* Al₅PAs₃Sb(010) slab (Imm2), 4.1 Å film: DFT-PBEsol VBM depth below vacuum 5.08 eV
* In₄Se₃S (Cm), freestanding sheet, 1 layer: PBE+D3(BJ) (remark: doubtful) VBM depth below vacuum 6.05 eV
* thortveitite-type indium germanate(110) slab (C2/m), 5.3 Å film: DFT-PBE VBM depth below vacuum 7.41 eV
* MoSTe, freestanding sheet: DFT-PBEsol (remark: doubtful) VBM depth below vacuum 5.93 eV
* BN (boron nitride) (Fmm2), freestanding sheet, 1 layer: revPBE VBM depth below vacuum 5.71 eV
* W2Se3S (Cm), sheet, 2 layers: DFT (LDA) (remark: doubtful) VBM depth below vacuum 5.30 eV
* SnGeSeTe(112̄0) slab (R3m), 6.4 Å film: DFT-HSE06 VBM depth below vacuum 5.06 eV
* SnGe₃I₈ (R3̄m), freestanding sheet, 3 layers: PBE0@PBE VBM depth below vacuum 6.47 eV
* hexagonal Na3Bi (P63/mmc), (0001) surface, 14.4 Å film: DFT-PBEsol VBM depth below vacuum 2.83 eV
* Sc₂O₃ (scandium oxide), (0001) thin film, about 7 Å thick: rSCAN (remark: doubtful) VBM depth below vacuum 8.87 eV
* WSSe, freestanding sheet: DFT-HSE06 (remark: doubtful) VBM depth below vacuum 5.51 eV
* MgTe (Fm-3m), (001) surface, 17.9 Å film: TPSS VBM depth below vacuum 4.96 eV
* VNbO₅(010) slab (Cm), 3.7 Å film: DFT-r2SCAN VBM depth below vacuum 7.15 eV
* γ-indium monoselenide (R3m), freestanding sheet, 3 layers: DFT-HSE06 VBM depth below vacuum 5.86 eV
* NaMgF3 (Pnma), (001) surface, 10.7 Å film: rev-vdW-DF2 VBM depth below vacuum 8.15 eV
* t-zirconia(100) slab, 9.1 Å film: DFT-PBE VBM depth below vacuum 5.07 eV
* wolframite indium tantalate(010) slab (P2/c), 17.4 Å film: DFT-PBEsol VBM depth below vacuum 7.04 eV
* YKS₂(112̄0) slab (R3̄m), 4.0 Å film: AM05 VBM depth below vacuum 5.10 eV
* CsI₃ (cesium triiodide) (Pnma), (001) surface plane, 5.2 Å film: MS2 VBM depth below vacuum 6.39 eV
* GaInAsSb(112̄0) slab (R3m), 6.6 Å film: PBEsol+D3(BJ) VBM depth below vacuum 4.83 eV
* Si₃GeSn₂(100) slab (Imm2), 8.3 Å film, hydrogen-capped: DFT-PBE VBM depth below vacuum 4.48 eV
* SnHf₂S₃Se₃, freestanding sheet: DFT-PBE VBM depth below vacuum 5.97 eV
* WMoSe₄, freestanding sheet: HSE06@PBE VBM depth below vacuum 5.31 eV
* β-NaS (P63/mmc), (11-20) surface, 4.5 Å film: DFT-HSE06 VBM depth below vacuum 4.36 eV
* lonsdaleite (carbon) (P6₃/mmc), (0001) surface plane, 14.6 Å film, hydrogen-capped: HSE06@PBE VBM depth below vacuum 3.68 eV
* AlGaPSb(112̄0) slab (R3m), 4.2 Å film: DFT-PBEsol VBM depth below vacuum 5.42 eV
* InTe (indium monotelluride), freestanding sheet: DFT-PBEsol VBM depth below vacuum 5.46 eV
* antifluorite lithium telluride(111) slab, 3.7 Å film: DFT-PBEsol VBM depth below vacuum 4.75 eV
* SnSiO4 (P-421m), (100) surface, 8.9 Å film: PBE+D3 VBM depth below vacuum 7.46 eV
* HfO₂ (hafnium oxide) (Pca2₁), (100) surface plane, 5.3 Å film: DFT-PBE VBM depth below vacuum 7.24 eV
* PdK₂C₂(112̄0) slab (P3̄m1), 5.2 Å film: DFT (LDA) VBM depth below vacuum 1.74 eV
* zinc blende SiSn(110) slab, 12.7 Å film, hydrogen-capped: DFT-PBE VBM depth below vacuum 4.49 eV